ZrO2:Mg (3.12 cat%) in the monoclinic P21/c phase with compensating V_O on 1.56% of sites, on a (001) polar-phase template at +2% epitaxial strain, in its own energetically favored orientation, one Zr31MgO63 quasirandom configuration; LDA (remark: not checked against measurements); theoretical band gap (counting any defect levels): 3.51 eV
amorphous HfO2 with 6.7 OH per 100 Å² of surface, butylamine adsorbed, in-plane cell area 1.19 nm²; r2SCAN+rVV10 (remark: not checked against measurements; one patch of a glass that a learned potential made); ΔE_ads for the molecularly adsorbed state (negative = stable): -1.50 eV
monoclinic Ga2O3 (gallia) (C2/m), β-gallia-type structure, axes b < c < a, β = 104°, in hydrostatic tension; r²SCAN (remark: not checked against measurements; in r2SCAN an instability sets in before the peak); ideal strength normalized by the triaxial modulus 3B: 0.034
cubic CdS (cadmium(II) sulfide) (F-43m), (111) ESF, periodic images 54 Å apart; HSE06 on r2SCAN geometries; theoretical energy gap Eg of the pristine crystal (no fault): 2.108 eV
beta-PdZn (P4/mmm); HSE (remark: not checked against measurements); ρλ along the a axis at constant λ: 15.0 ×10⁻¹⁶ Ω m²; ρ₀λ product along c (constant mean free path approximation): 7.25 ×10⁻¹⁶ Ω m²; direction-averaged ρ₀λ product (constant mean free path approximation): 11.1 ×10⁻¹⁶ Ω m²
cubic ZrN (zirconium mononitride) (Fm-3m), randomly distributed substitutional C on N sites, 2.9 defects per 100 lattice sites, i.e. 6% of the N sublattice; GGA-PBEsol; shortest C–C distance: 3.24 Å; smallest separation between any carbon atom and its nearest nitrogen neighbour: 3.21 Å; smallest separation between any carbon atom and its nearest zirconium neighbour: 2.26 Å; shortest N–N distance: 3.19 Å; smallest separation between any nitrogen atom and its nearest zirconium neighbour: 2.26 Å; shortest Zr–Zr distance: 3.20 Å
cubic InP (indium(III) phosphide) (F-43m), uniaxial strain ⊥ (100), zero transverse strain; r²SCAN; minimum eigenvalue of the acoustic tensor at 33% tensile strain: 1.6 GPa
wurtzite AlN (P63mc), Si on N's site, net spin 2 μB at charge +1 and 1 μB at charge 0; HISS (remark: such values missed their lab check); full width at half maximum of the emission band at 0 K for hole capture at charge 0: 0.50 eV
clean MgO(100), ligand transfer O* + SOCl2 → O-SOCl* + Cl*, which hands Cl to a top Mg atom (originally bonded to 5 O), 1.41 nm² slab cell; r2SCAN+rVV10 (remark: not checked against measurements; a lower path may exist; its electronic state is in doubt; the ligand ends on another atom; the saddle may be that of another motion); E(TS) − E(adsorbed state): 0.91 eV; ΔETS (relative to the separated reactants): 0.07 eV; reverse barrier (from the adsorbed state): 1.95 eV; overall activation energy, taken as the largest climb from any state to a later one: 0.91 eV
Ru2Si (Pnma), interstitial Ru; r²SCAN (remark: not checked against measurements; its lowest form is Ru on Si's site plus Si interstitial; a lower path may exist); a-axis migration volume: 2.7 Å^3; attempt frequency for hops along the a axis (Vineyard theory): 16 THz; modulus of the transition state's imaginary vibrational frequency for the jump along the a axis: 1.8 THz
tetragonal W5Si3 (pentatungsten trisilicide) (I4/mcm), randomly distributed substitutional Si on W sites, 6.2 defects per 100 lattice sites, i.e. 10% of the W sublattice; GGA-PBEsol; rms displacement u_rms of atoms from their lattice sites: 0.15 Å; largest principal strain against the perfect crystal at equal volume (in any cell, uncertain by up to 2 points): 0.6 %
gas-phase dissociative ionization e⁻ + Ir(CNMe) → Ir + CNMe⁺ + 2 e⁻, CNMe: methyl isocyanide; PBE0-D3(BJ)//ωB97X-D3(BJ) (remark: not checked against measurements); thermochemical threshold Eth(0 K): 14.02 eV
gas-phase ion-pair formation e⁻ + HfF4(SMe2) → HfF3(SMe2)⁺ + F⁻ + e⁻; PBE0-D3(BJ)//ωB97X-D3(BJ) (remark: not checked against measurements); thermochemical threshold Eth(0 K): 9.25 eV
tetragonal NbAs (niobium arsenide) (I41md), freestanding 1.18-nm-thick (001)-oriented thin film, 8-atomic-layer asymmetric slab, ordered O adsorption on the Nb-terminated top side at 8.3 × 10¹⁴ atoms/cm², 300 K, conduction along the low-conductance in-plane <100> axis; r²SCAN (remark: not checked against measurements; for the clean film: magnetic here, unlike the bulk, perhaps spuriously); fraction of the adsorbate-free film's ballistic conductance along the same lattice direction: 1.04
amorphous In-Ga-Zn-O (In:Ga:Zn = 5:1:3), O atom (bonded to 3 In; 3.93 Å from the defect) at interstitial H (charge +1; as a hydroxyl; nearest metals Zn at 2.3 Å, In at 2.6 Å, In at 2.7 Å, In at 2.8 Å and In at 2.9 Å); LAK on r2SCAN geometries (remark: such values missed their lab check; a learned potential made the glass); electric quadrupole coupling constant C_Q of the O-17 nucleus: 4.66 MHz
dissociative electron attachment to gas-phase MoHF yielding MoH⁻ + F; PBE0-D3(BJ)//ωB97X-D3(BJ) (remark: not checked against measurements; a ground state's spin is unsure); thermochemical threshold Eth(0 K): 4.53 eV
atomic Br adlayer on Si-terminated tetragonal WSi2(112), slab cell with a surface area of 1.24 nm²; r2SCAN+rVV10//rev-vdW-DF2 (remark: not checked against measurements; the surface itself rearranges); mean reaction energy per adsorbate for forming the adlayer from Br2(g), at 5.6 nm⁻²: -1.97 eV; mean reaction energy per adsorbate for forming the adlayer from Br2(g), at 6.4 nm⁻²: -1.89 eV; mean reaction energy per adsorbate for forming the adlayer from Br2(g), at 8.0 nm⁻²: -1.71 eV; mean reaction energy per adsorbate for forming the adlayer from Br2(g), at 9.6 nm⁻²: -1.52 eV
α-cristobalite SiO2(101) with 4.9 Q³ silanols/nm², surface O atom (bonded to H and Si, and to Hf of the adsorbate; level with the adsorbate-free surface's top heavy atom) beside the adsorbed product of the step O-H* + Hf(OiPr)4 → O-Hf(OiPr)3* + iPrOH, surface coverage 0.61 nm⁻²; r2SCAN ΔSCF on r2SCAN+rVV10 geometries (remark: its lab check passed, but had no case like this; the product may have lower forms); BE(O 1s) relative to E_vac of the surface prior to adsorption (single-line experimental calibration): 539.29 eV; O 1s CLS relative to the substrate component: 1.32 eV; O 1s XPS shift due to initial-state effects, measured from the substrate's own peak: 1.14 eV; ΔBE_final(O 1s) vs. substrate peak: 0.18 eV
amorphous InGaZnO4 of low density (5.53 g/cm³), O atom (bonded to 2 In, 1 Ga and 1 Zn at 1.88 to 2.26 Å), defect-free, quenched sample 5; r²SCAN (remark: such values missed their lab check; a learned potential made the glass; the sign means little, as η is near 1); electric quadrupole coupling constant C_Q of the O-17 nucleus: 2.95 MHz; asymmetry ηQ of the quadrupole coupling tensor: 1
amorphous In-Ga oxide (In:Ga = 3:1), O atom (bonded to 3 In; to 4 In without the defect; 3.57 Å from the defect) at interstitial H (charge -1; as a hydroxyl; nearest metals In at 2.4 Å, In at 2.5 Å, In at 2.6 Å, Ga at 2.9 Å and In at 2.9 Å); r²SCAN (remark: not checked against measurements; a learned potential made the glass; it may ionize in a larger cell; metals trap two of the electrons, and in HSE06 such forms are almost never as stable as charge +1; without the cell's charged background, about 0.2 eV higher per unit of positive charge; with the core hole its sign may differ); initial-state contribution to the O 1s binding energy shift from the average over O atoms in the defect-free film: -0.56 eV; initial-state O 1s core-level binding energy shift relative to the same atom in the defect-free structure: -0.73 eV
the reaction CHCHCHCHCHC* + O* → CCHCHCHCHC* + OH* on Rh(111); rev-vdW-DF2 (remark: this method missed its lab check); activation barrier with respect to the separately adsorbed reactants: 1.35 eV
hexagonal Zr (zirconium) (P63/mmc), copper impurity atoms dissolved; r²SCAN (remark: this method missed its lab check on differences between solutes); activation energy for vacancy-mediated diffusion at equilibrium, referenced to the most stable site: 3.07 eV
layer of atomic N on the Al-terminated RuAl(100) surface, nitrogen coverage 9.8 nm⁻²; BEEF-vdW on rescaled rev-vdW-DF2 geometries (remark: the same calculation in rev-vdW-DF2 missed its lab check on pure metals); mean adsorption energy per N atom (N taken from gaseous NH3 minus 3/2 H2, negative if exothermic): 0.23 eV
W(NtBu)2(NMe2)2 adsorbed on hydroxylated bixbyite Y2O3(111), with 3.1 bridging OH per nm², adsorbed without dissociation, 0.52/nm²; r2SCAN+rVV10 (remark: a bond of the surface opens); shortest N(adsorbate)-Y(surface) bond length: 2.50 Å; shortest W(adsorbate)-O(surface) bond length: 2.08 Å; largest change in tungsten-nitrogen bond length on adsorption: 0.192 Å; largest change in carbon-nitrogen bond length on adsorption: 0.036 Å; largest change in carbon-hydrogen bond length on adsorption: 0.013 Å
the reaction SiI3N(C(CH3)(NCH(CH3)2))(CH(CH3)2)* → iPr-amd* + SiI3* on Si-terminated CoSi2(111), iPr-amd: N,N'-diisopropylacetamidinate; r2SCAN+rVV10//rev-vdW-DF2 (remark: not checked against measurements; a lower, chelated state may have been missed); energy of reaction with all species adsorbed separately: -2.37 eV
clean (110) surface of molybdenum, reaction RuCpEt(CO)2 → C9H9O2Ru* + H* (by C-H scission; RuCpEt(CO)2 = dicarbonyl(cyclopentadienyl)(ethyl)ruthenium), in-plane cell area 1.12 nm²; RPBE//r2SCAN+rVV10 (remark: not checked against measurements); final-state energy with products adsorbed, relative to reactants at infinite separation: -1.72 eV
magnesium aluminum oxide spinel (Fd-3m), As dopant on an O site (As_O); DD-RSH-CAM; minimum As–O interatomic distance in charge state +3: 1.89 Å; off-center displacement of As (charge state +3): 1.07 Å; minimum As–Mg interatomic distance in charge state +1: 2.40 Å; off-center displacement of As (charge state +1): 0.65 Å; minimum As–Al interatomic distance in charge state 0: 2.34 Å; off-center displacement of As (charge state 0): 0.54 Å
isolated neutral Rh–La diatomic system, lowest electronic state obtained, classical binary collision, repulsive part of the potential only, energy in the centre-of-mass frame; scalar-relativistic ωB97M-V (remark: not checked against measurements); cross section for momentum transfer at an energy of 100 eV: 4.95 Å²; cross section for momentum transfer at an energy of 300 eV: 3.40 Å²; cross section for momentum transfer at an energy of 1000 eV: 1.99 Å²; cross section for momentum transfer at an energy of 3000 eV: 1.08 Å²
gas-phase reaction Co(OAc)3 → Co(OAc)2 + OAc; a collision-limit estimate on ωB97M(2)//PBE0-D3(BJ) (remark: not checked against measurements; the functionals disagree widely); common logarithm of an upper bound on the high-pressure-limit rate constant in s⁻¹ at 200 °C: -9.8; common logarithm of an upper bound on the high-pressure-limit rate constant in s⁻¹ at 300 °C: -4.4; common logarithm of an upper bound on the high-pressure-limit rate constant in s⁻¹ at 400 °C: -0.5
otherwise H-saturated 4H-SiC(0001), reaction C2H4(g) → C2H4* (addition to dangling bonds; one C atom bonds to the bare site) at a bare Si atom, neighbouring Si site occupied by H, cell area 0.98 nm²; ωB97M-V//r2SCAN+rVV10 (remark: not checked against measurements); adsorption energy of the reactant before it reacts (negative values mean binding): -0.23 eV; E(product) − E(separated reactants): -1.10 eV
gas-phase reaction Sc(iPr-amd)3 + H2O → Sc(OH)(iPr-amd)2 + HiPr-amd, iPr-amd: N,N'-diisopropylacetamidinato; ωB97M-V (remark: not checked against measurements; the saddle lies below the separated products; the reactants first form a complex; the barrier from the reactants' complex may be much higher); single-step enthalpy of the transition state relative to separated reactants at 298 K: -15.3 kJ/mol; apparent Gibbs free energy barrier of the single step at 298 K and 1 bar, relative to infinitely separated reactants: 41 kJ/mol; apparent Gibbs free energy barrier of the single step at 500 K and 1 bar, relative to infinitely separated reactants: 77 kJ/mol; apparent Gibbs free energy barrier of the single step at 700 K and 1 bar, relative to infinitely separated reactants: 112 kJ/mol; entropy change from separated reactants to the transition state of one step (298 K, 1 bar): -190 J/(mol K)
divacancy on the sulfur sublattice within a single atomic plane of free-standing puckered SnS (monolayer); HSE (remark: the same atoms are lower as another defect; not checked against measurements); E_f^0 referenced to α-sulfur: 4.10 eV; formation energy in charge state 0 with the chemical potentials at the Sn-rich limit: 2.46 eV; formation energy in charge state 0 with the chemical potentials at the S-rich limit: 4.10 eV